First-principles data

With rev-vdW-DF2//r2SCAN+rVV10, we obtain for the etch step (*CH2)2(*O)SiF + HF(g) + NH3(g) → (*CH2)(*O)SiF2 + *CH3 + NH3(g) (HF breaking the Si-C back bond, with NH3 as the proton's relay; CH2 in place of two of the site's O neighbours) on OH-terminated α-cristobalite SiO₂(101) (4.9 single silanols/nm²) (lateral cell area of 1.63 nm²) (remark: r2SCAN+rVV10 missed its lab check on barriers; a higher saddle may lie on the way; the saddle covers only a later part of the step; the saddle covers only part of the step) a reverse activation energy from the adsorbed products of 1.50 eV.
With r²SCAN, we obtain for a Si dangling bond (backed by three O) near the interface of SiO2 on Si0.75Ge0.25(001) strained to Si (3.6 Å into the amorphous SiO2 from interface 2, total charge 0, reaction: Si-H + H2S → Si-SH + H2) (remark: one path at one site in one model; the products have a lower arrangement; not checked against measurements) an activation energy for the reverse reaction, Ea,r of 1.96 eV and a ΔE = E_final − E_initial of -0.25 eV.
With ωB97M-V//r2SCAN+rVV10, we obtain for the ligand transfer Cl* + Htfac → tfac* + HCl (tfac = trifluoroacetylacetonate), which hands tfac to a top Hf atom (originally bonded to 4 O and 3 Cl) on chlorinated monoclinic HfO2(-111), with 9.2 Cl per nm² (1.31 nm² cell) (remark: r2SCAN+rVV10 missed its lab check on barriers; a far lower form of the product probably exists; a higher saddle may lie on the way; a lower path may exist; includes the strain of a crowded layer) a reverse activation energy from the adsorbed products of 0.82 eV.
Calculations on the etch step Cl2(g) → Cl (on a further Ge) + Cl (on a further Ge), with the surface's Ge-Ge and Ge-Ge parted, and Ge-F formed (the first reaction of Cl2 near the Ge-Ge back bond of (*Ge)GeF3; once the site has reacted with 2 F2) on Ge(111), with one F on each top Ge atom (1.25 nm² cell) with RPBE//r2SCAN+rVV10 (remark: r2SCAN+rVV10 missed its lab check on barriers; a ligand bridges two atoms, which the equation doesn't show; an adsorbed atom starts beneath the surface; another bond may react more easily) yield a backward reaction barrier of 1.83 eV.
With RPBE//r2SCAN+rVV10, we obtain for the etch step *GaBr + HBr(g) → *GaBr-Br + H (on 1 As), where Br is shared with Ga (HBr splitting its H-Br bond; once the site has reacted with 1 HBr) on clean In₀.₅Ga₀.₅As(110) surface (periodic slab with a lateral area of 1.46 nm²) (remark: not checked against measurements; a barrierless path may exist; a higher saddle may lie on the way; the alloy is an ordered stand-in; the molecule first splits at other atoms; the saddle covers only a later part of the step; the saddle covers only part of the step) a ΔE‡_rev of 0.19 eV.
With HSE06, we obtain for V_O near the SiO₂/polar-face 4H-SiC interface (model 4) (3.3 Å into the amorphous SiO2 from interface 1, the Si face, (0001), of 4H-SiC against SiO2, total charge 0, reaction: Si-Si + a free H atom → Si• + H-Si, or a bridge of H) (remark: one path at one site in one model; may include a change elsewhere in the stack; not checked against measurements) an activation energy for the reverse reaction, Ea,r of 2.26 eV.
Calculations on a near-interface Si dangling bond with three O back-bonds at SiO₂/Si-strained Si₀.₅Ge₀.₅(001) (3.6 Å into the amorphous SiO2 from interface 2, total charge 0, reaction: Si-H + HCl → Si-Cl + H2) with RPBE (remark: one path at one site in one model; the products have a lower arrangement; not checked against measurements) yield an activation energy for the reverse reaction, Ea,r of 1.86 eV and a ΔE = E_final − E_initial of -0.39 eV.
Calculations on the reaction O-AlEt2* + H2O → O-AlEt(OH)* + C2H6 (co-reactant's ligand exchange; following O-H* + AlEt3 → O-AlEt2* + C2H6; the grafted Al is bonded to one O and one OH of the surface) on hydroxylated h-La₂O₃(0001) with 10.0 OH/nm² (1.20 nm² slab cell) with HSE06-D3(BJ)//r2SCAN+rVV10 (remark: r2SCAN+rVV10 missed its lab check on barriers; a higher saddle may lie on the way; the barrier may be largely the molecule's release from another site; the saddle covers only a later part of the step; the saddle covers only part of the step) yield a reverse activation energy from the adsorbed products of 2.06 eV.
With r2SCAN+rVV10, we obtain for a regular Al-O bond near the interface of Al2O3 on As-terminated In0.5Ga0.5As(001) (1.0 Å into the amorphous Al2O3 from interface 1, the upper As-terminated (001) face of In0.5Ga0.5As against Al2O3, total charge 0, reaction: Al-O + NH3 → Al-NH2 + H-O) (remark: one path at one site in one model; the bonds that change differ from those named; an end point may not be fully relaxed; the products have a lower arrangement; not checked against measurements) an activation energy for the reverse reaction, Ea,r of 0.43 eV and a ΔE = E_final − E_initial of 2.39 eV.
Calculations on the reaction Mg(C5H5)2(g) + NH2* → NH(MgC5H5)* + C5H6(g) (exchange with a surface group; the two bonds swap partners) at a surface Ga atom on (0001) surface of Al₀.₂₅Ga₀.₇₅N, hydrogen-terminated away from the reaction site (0.75 ML H coverage, H on an adjacent Ga, 1.04 nm² surface cell) with HSE06-D3(BJ)//r2SCAN+rVV10 (remark: not checked against measurements; a higher saddle may lie on the way; one random arrangement of the alloy; the saddle covers only a later part of the step; the saddle covers only part of the step; the surface rearranged as it relaxed) yield a reverse activation energy from the adsorbed products of 0.62 eV.
With r2SCAN+rVV10, we obtain for the etch step (*Si)(*SiH)2SiBr + Br(g) → (*SiH)2SiBr2 + *Si• (Br• breaking the Si-Si back bond) on Si(110) with one H bonded to every outermost Si atom (lateral cell area of 1.25 nm²) (remark: this method missed its lab check on barriers; a barrierless path may exist; a lower path may exist; semilocal DFT tends to lower or remove radicals' barriers; the etchant has already bound at the start; the saddle covers only part of the step; the saddle may be that of another motion) a backward reaction barrier of 0.71 eV.
With HISS, we obtain for a near-interface Ga dangling bond backed by three N, SiO₂ on the polar faces of Al₀.₂₅Ga₀.₇₅N (0.6 Å into the Al0.25Ga0.75N from interface 1, the metal face, (0001), of Al0.25Ga0.75N against SiO2, total charge 0, reaction: among the atoms of Ga• + HF, a step that breaks F-H and forms Al-F and O-H) (remark: one path at one site in one model; a more direct path may be much lower; an end point may not be fully relaxed; more than one step, with one saddle converged; the path dips below its end; no saddle lies above both ends; not checked against measurements) an activation energy for the reverse reaction, Ea,r of 1.17 eV.
Calculations on a near-interface Si dangling bond backed by three N, Si₃N₄ on the polar faces of Al₀.₂₅Ga₀.₇₅N (5.1 Å into the amorphous Si3N4 from interface 2, the N face, (000-1), of Al0.25Ga0.75N against Si3N4, total charge 0, reaction: Si• + NH3 → Si-NH2 + H) with r2SCAN+rVV10 (remark: one path at one site in one model; the bonds that change differ from those named; not checked against measurements) yield an activation energy for the reverse reaction, Ea,r of 0.23 eV.
Calculations on an O vacancy near the interface of amorphous ZrO2 on amorphous Al2O3 (5.4 Å into the amorphous ZrO2 from interface 1, total charge 0, reaction: the O vacancy + H2 → 2 H on its cations) with r²SCAN (remark: one path at one site in one model; the H2 is bound to the site; a doubtful saddle; no saddle lies above both ends; more than one step, with one saddle converged; not checked against measurements) yield an activation energy for the reverse reaction, Ea,r of 1.61 eV.
Calculations on the reaction O-H* + ZrCp(NMe2)3 → O-Zr(C5H5)(NMe2)2* + HNMe2 (first ligand exchange) on hydroxylated wurtzite ZnO(101̄0) with 3.0 terminal OH, 3.0 bridging OH and 3.0 H₂O per nm² (1.34 nm² slab cell) with HSE06-D3(BJ)//r2SCAN+rVV10 (remark: r2SCAN+rVV10 missed its lab check on barriers; a higher saddle may lie on the way; the saddle covers only a later part of the step; the saddle covers only part of the step; the saddle may be that of another motion) yield a reverse activation energy from the adsorbed products of 0.79 eV.
With HSE06-D3(BJ)//r2SCAN+rVV10, we obtain for the etch step *Al + *NH2 + HBr(g) → *Al-Br + NH3(g) (HBr turning NH2 into NH3; once the site has reacted with 1 HBr) on AlN(101̄0) with each surface Al terminated by one F and each surface N by one H (periodic slab with a lateral area of 0.93 nm²) (remark: not checked against measurements; a higher saddle may lie on the way; a lower path may exist; includes the relief of any strain from the step before; the reference surface relaxed to a lower form; the saddle covers only a later part of the step; the saddle covers only part of the step) a reverse activation energy relative to the adsorbed products of 0.07 eV.
With HSE06, we obtain for a near-interface Ge dangling bond with three Ge back-bonds at GeO₂/Ge(001) (0.9 Å into the Ge from interface 1, total charge 0, reaction: Ge• + HF → Ge-F + H) (remark: one path at one site in one model; a route with other bond changes is lower; the climb out of an intermediate well exceeds this barrier; more than one step, with one saddle converged; not checked against measurements) an activation energy for the reverse reaction, Ea,r of 0.03 eV.
Calculations on an In dangling-bond defect (two In–As back bonds, one In–O) in the interfacial region of HfO₂ on In-terminated InAs(001) (0.3 Å into the InAs from interface 1, the upper cation-terminated (001) face of InAs against HfO2, total charge +1, reaction: In-H → bare In + H in a nearby bond) with HSE06 (remark: one path at one site in one model; the bonds that change differ from those named; an end point may not be fully relaxed; not checked against measurements) yield an activation energy for the reverse reaction, Ea,r of 0.32 eV.
Calculations on a Ge dangling bond (backed by two Ge and one Si) near the interface of SiO2 on relaxed Si0.25Ge0.75(001) (0.5 Å into the Si0.25Ge0.75 from interface 2, total charge +1, reaction: Ge-H → bare Ge + H in a nearby bond) with HISS (remark: one path at one site in one model; the products have a lower arrangement; the same calculation in HSE06 missed its lab check) yield an activation energy for the reverse reaction, Ea,r of 0.78 eV.